Crystal  Space group  Case  Theory  Remark  Result
Ni2CuAl  P4/mmm  -  r2SCAN  -  volume 11.2 Å³/atom
Mg22SnTe24  Amm2  interstitial silver atom  r2SCAN+rVV10  -  volume that one added Ag atom takes up 23.0 Å³; change of the cell's net moment with one Ag atom added 0.00 μB
MgTi7V7O24(SO4)  P1  -  r2SCAN+U  the magnetic order is undecided  net moment 0.34 μB/atom
(3-2-12)-oriented NiAl6TiO12 surface  R-3  -  r2SCAN  -  surface energy 1.77 J/m2
(010)-oriented SrCaSiO4 surface  Pnma  -  r2SCAN  -  surface energy 1.08 J/m2
Fe4Ni5Al10  P4/m  -  r2SCAN  -  net moment 0.00 μB/atom
NaBeSb  P6_3/mmc  -  G₀W₀@r2SCAN (with r2SCAN's spin-orbit coupling added)  -  theoretical least direct gap by G0W0 with spin-orbit coupling 2.39 eV; theoretical excess of the least direct gap over the band gap by G0W0 with spin-orbit coupling 0.75 eV
(100)-oriented TcGa31Sn8Sb16Te7I surface  Cm  -  r2SCAN+rVV10  -  surface energy 0.59 J/m2